DFT results

| Compound | Space group | System | Method | ΔE_f [eV/atom] |
|---|---|---|---|---|
| Bi₅SbTe₉ | - | 2D form | DFT (PBEsol) | -0.17 |
| 1T-SnSe2 | P-3m1 | sheet, 1 layer | rev-vdW-DF2 | -0.26 |